Computed values

Crystal & Symmetry & System & Functional & Remark & Substitution energy [eV] \\
\hline
Zr5Si3N & P63/mcm & Hf at the Zr position (8-fold site), 1-in-20 replacement & SevenNet-l3i5 (machine-learned potential) & - & 0.07 \\
γ′-AlCu3 & - & Au at the Cu position (site 2 of 2), 1-in-24 replacement & r²SCAN & - & -0.02 \\
LiNbO3-type TaLiO3 & - & Sb at the Ta position, 1-in-14 replacement & GGA-PBEsol & - & 5.24 \\
CaCs2I4 & I4/mmm & Br at the I position (2-fold site), 1-in-20 replacement & SevenNet-l3i5 (machine-learned potential) & - & -0.43 \\
CdSiP2 & I-42d & N substituting for P, 1 in 16 & MACE-MPA-0 (machine-learned potential) & - & 0.02 \\
Al6VTa & P4/mmm & Hf at the Ta position, 1-in-4 replacement & WC & doubtful: it includes the strain energy of another functional's geometry & -0.21 \\
GaHf2As3 & P-4m2 & Hg at the Ga position, 1-in-8 replacement & HSE & doubtful: it includes the strain energy of another functional's geometry & 1.20 \\
GaCa5Ge2 & I4/mcm & In at the Ge position, 1-in-8 replacement & optPBE-vdW & doubtful: it includes the strain energy of another functional's geometry & 0.96 \\
B11 AgTi & P4/nmm & Zr at the Ti position, 1-in-16 replacement & r2SCAN+SOC & doubtful: it includes the strain energy of another functional's geometry & 0.15 \\
Zr5HfP6 & C2/m & Ta at the Zr position (site 3 of 3), 1-in-15 replacement & r²SCAN & - & 2.12 \\
GaY8P3Se4 & R-3m & Cl at the Se position (site 2 of 2), 1-in-8 replacement & PET-MAD-S 1.6 (machine-learned potential) & - & 0.50 \\
Nb2Zr3Ge3 & P63/mcm & In at the Ge position, 1-in-12 replacement & GGA-PBEsol & - & 1.66 \\